With r²SCAN, we obtain for the neutral silicon vacancy (V(Si)) (site 2 of 5) in Sn3Si5C3Ge5 [No. 6] (32-atom supercell) (remark: doubtful: the result may have an error that comes from the set-up or the analysis) an average outward relaxation of the first-neighbor shell around the defect of 0.387 Å.